Simulation summary

Calculations on ZnCdMg₂Se₄ (No. 38) with PET-OMAD-S (machine-learned potential) yield a bulk elastic modulus of 50 GPa.